Calculated properties

Task: estimate the DFT-LDA result for HfSSe (P-6m2, No. 187).
Answer: theoretical band gap 0.0 eV

Q: What does GGA-PBEsol give for Sc3InO6 (Pc)?
A: The theoretical smallest direct gap is 3.738 eV.

Q: What does GGA-PBEsol give for AlB5N4Sb2 (Cm, No. 8) (remark: doubtful)?
A: The density of states within about 0.4 eV of the Fermi level is 0.081 states/eV per atom.

Q: What does PET-MAD-S 1.6 (machine-learned potential) give for Ru3Hf3As2P (P-6, No. 174) ((11-20) biaxial strain, ε = -1.5%)?
A: The volume is 15 Å³/atom.

Task: estimate the GGA-PBEsol result for Al3PAs2 (Imm2, No. 44) (remark: without LO-TO splitting).
Answer: top optical phonon 417 cm-1

Task: estimate the MACE-MPA-0 (machine-learned potential) result for SnVS4 (Imma, No. 74).
Answer: bulk modulus 41 GPa

Q: What does Stillinger-Weber (force field) give for Zn2HgCd3Se6 (P3m1, No. 156) ((0001) biaxial strain, ε = +1.5%)?
A: The energy relative to the unstrained cell is 4.260 meV/atom and the mean in-plane stress, positive in tension is 1.725 GPa.

Task: estimate the PET-OMat-S (machine-learned potential) result for NiTlCs2F6 (Fm-3m, No. 225).
Answer: volume 18 Å³/atom

Task: estimate the r2SCAN meta-GGA result for ZrSc2BaO6 (P4/mmm, No. 123).
Answer: mean electron mass 0.84 m_e

Q: What does SCAN give for VTaN2 (P-6m2, No. 187) (constrained to the TaNbN2 lattice) (remark: doubtful)?
A: The density of states within about 0.2 eV of the Fermi level is 0.071 states/eV per atom.

Task: estimate the AM05 result for a 2D sheet of zinc(II) chloride.
Answer: mean in-plane Young's modulus of the sheet 35.25 N/m

Q: What does GGA-PBEsol give for FeB-type PtY?
A: The density is 11.04 g/cm³, the mean distance to the nearest neighbour is 2.852 Å, the lattice constant a is 6.918 Å, the lattice constant b is 4.490 Å, the lattice constant c is 5.503 Å and the mean distance from the Pt site to its 2 nearest neighbours is 2.859 Å.

Task: estimate the r2SCAN meta-GGA result for FeAgC2O6 (R-3, No. 148) (uniaxially strained by -3% along [0001]) (remark: not the ground state).
Answer: net moment 0.5 μB/atom

Task: estimate the DFT-LDA result for MnFePt6 (Fm-3m) (remark: not the ground state; doubtful).
Answer: spin polarisation near the Fermi level -8.42 %

Task: estimate the PBE+D3(BJ) result for Zn6CdCaS8 (P-42m, No. 111) (remark: without LO-TO splitting).
Answer: top optical phonon 355 cm-1

Q: What does DFT-LDA give for Cu2CaSi2 (I4/mmm, No. 139) (at 6 gigapascals)?
A: The lowest optical phonon at the zone centre (negative if imaginary) is 117.5 cm⁻¹.